Simulation summary

HSE06 gives the (100) surface of RhAs (Pnma) (8.4 Å film) (remark: doubtful: it includes the strain energy of another functional's geometry) an E$_{surf}$ of 1.68 J/m^2.

r2SCAN gives SnSi$_7$GeC (Cm) a formation energy from the elements of 0.20 eV atom⁻¹.